Simulation summary

Within optB86b-vdW, half-Heusler BiNiMg [F-43m] is found to have a mean atomic volume of 20.1 Å^3/atom.